Simulation summary

| crystal | space group | system | functional | remark | electron band mass [m_e] | measured |
|---|---|---|---|---|---|---|
| 15R-zinc sulphide | R3m, no. 160 | - | PBEsol | - | 0.17 | ZnS (hexagonal (C6v)): electron mass 0.28 m_e (single crystal) |
| Ba3V2O8 | R-3m | +2% biaxial strain in the (0001) plane, other dimensions held | r2SCAN | - | 2.15 | - |
| Li4HF3 | Pm-3m | +0.75% uniaxial strain along [111] | PBEsol | - | 1.24 | - |
| ordered Hg0.25Zn0.75S0.5Se0.5 | R3m, no. 160 | - | mBJ | - | 0.20 | - |
| ZnTe | R-3m | - | r²SCAN+D3(BJ) | doubtful | 0.17 | ZnTe (F-43m): electron mass 0.124 m_e |
| Sn3PtS7Te | R3m | +1% uniaxial strain along [0001] | PBEsol | - | 0.87 | - |
| C8H21NO4Se | P-1, no. 2 | - | r²SCAN+D3(BJ) | doubtful | 2.14 | - |
| YLiO2 | P63/mmc, no. 194 | - | TPSS | - | 0.51 | - |